First-principles data

formula; symmetry; case; method; remark; result
Ni3IrY2As4; P-4m2; -; LDA; -; density of states within about 0.4 eV of the Fermi level 0.497 states/eV per atom
Fe2VSc; P4/mmm; -; PET-OMat-S (machine-learned potential); without LO-TO splitting; top optical phonon 363 cm⁻¹
ThSi2-type YSi2 (1 1 0) surface; -; 11.1 Å thick layer; HISS; -; density of states within about 0.2 eV of the Fermi level 0.356 states/eV per atom
Zn6Ag5Au (1 0 0) surface; C2/m; 6.8 Å thick layer; r2SCAN; -; surface energy 0.93 J/m²
Cd3SnSe4; I-42m; Tl substituting for Sn, 1 in 4; vdW-DF; doubtful: it includes the strain energy of another functional's geometry; substitution energy 0.19 eV
PdIn2; I4/mcm; neutral Pd interstitial, 24-atom cell, In-rich; PBEsol; -; defect formation energy 1.79 eV
CuAgBa2; P-1; neutral vacancy on the Ba sublattice (VBa) (7-fold site), 32-atom supercell, elemental reference states; HSE06; doubtful: it includes the strain energy of another functional's geometry; defect formation energy 1.48 eV
La3MoO6; R-3; neutral Cu interstitial, 40-atom cell, from the pure elements; r2SCAN; "not the ground state; doubtful: two programs disagree under PBEsol"; defect formation energy 3.19 eV
HfCs2Cl4Br2 (1 0 0) surface; C2/m; 6.4 Å thick layer; r2SCAN+SOC; -; ionization potential 6.23 eV
Ta5W4; I4/mmm; (110) surface, 6.8 Å film; PBEsol; -; surface energy 3.05 J/m²
In4Ir2Y5; Pbam; neutral In-on-Ir antisite (InIr), 44 atoms per supercell; HSE06; -; density of states within about 0.4 eV of the Fermi level 0.421 states/eV per atom
NiRuSrO6 (11-20) surface; P312; 10.0 Å thick layer; r2SCAN; -; largest spin moment on one atom 1.011 μB
ordered TlOCl0.5Br0.5; Pmm2; free-standing 2D crystal, thickness of 3 layers; r2SCAN+D3(BJ); -; cleavage energy 0.23 J/m²
NiAu; P4/nmm; (100) surface, 11.3 Å film; r2SCAN; -; work function 4.76 eV
Al5CuNi2Ti2 (1 0 0) surface; P4/mbm; 4.3 Å thick layer; PBEsol; -; work function 4.30 eV
TaCs2Br2I4; C2/m; Rb substituting for Cs (RbCs), sublattice concentration 1/8; r2SCAN; -; substitution energy 0.25 eV